1. ordered In0.2Ga0.8P (space group R3m), (11-20) face, thickness t = 7.8 Å: HSE computed Eg 1.96 eV
2. LaYRhCu (space group F-43m), (110) face, thickness t = 12.3 Å: GGA-PBEsol computed Eg 0.00 eV
3. In6Al7 (space group R-3m): HSE computed Eg 0.00 eV
4. Ta2WCu (space group P4/mmm), (110) surface, 4.6 Å film: HSE03 computed Eg 0.00 eV
5. RbBaHgBi (space group F-43m), (110) face, thickness t = 11.9 Å: HSE computed Eg 1.09 eV
6. CaY2GaO (space group P4/mmm): r²SCAN computed Eg 0.00 eV
7. ErAu2Sn (space group I4/mmm): HSE computed Eg 0.00 eV
8. YScPd2, (110) film, thickness ≈ 7 Å, Pt substituted for the outermost Pd: HSE computed Eg 0.00 eV
9. KTlO (space group C2/m), (010) face, thickness t = 5.4 Å: GGA-PBEsol computed Eg 0.77 eV
10. Fe5Si (space group P-3m1), (11-20) face, thickness t = 7.9 Å: HSE computed Eg 0.00 eV
11. NbRuRhAl (space group P4mm), (110) face, thickness t = 6.3 Å: r2SCAN+SOC computed Eg 0.00 eV
12. Cs6AlSb3 (space group P21/m): GGA-PBEsol computed Eg 0.69 eV
13. Pt4Ni3Ga (space group I4/mmm), (100) face, thickness t = 9.6 Å: GGA-PBEsol computed Eg 0.00 eV
14. AgCu7 (space group P2/m): GGA-PBEsol computed Eg 0.00 eV
15. BaSrCdPBi (space group Cmc21): HISS computed Eg 0.79 eV
16. MgCdZnSe3 (space group Imm2): HISS computed Eg 2.71 eV
17. In2AlSb3 (space group Imm2), (010) surface, 13.5 Å film: HSE computed Eg 1.29 eV
18. FePt4Ni4 (space group I4/mmm), (110) face, thickness t = 11.1 Å: HSE computed Eg 0.00 eV
19. Ti2CrZn (space group P4/mmm): TM computed Eg 0.00 eV
20. ZrPd2In, (110) film, thickness ≈ 7 Å, Ga substituted for the outermost In: BLYP computed Eg 0.00 eV
21. AlGa3Ge2O10 (space group Cm): DFT-LDA computed Eg 2.94 eV
22. ZrSe2I2 (space group P-1): HSE06+D3 computed Eg 1.90 eV
23. Ta2V2GaGe (space group C2/m): BEEF-vdW computed Eg 0.00 eV
24. TbOCl (space group P4/nmm), (100) face, thickness t = 5.8 Å: HSE (remark: doubtful) computed Eg 5.00 eV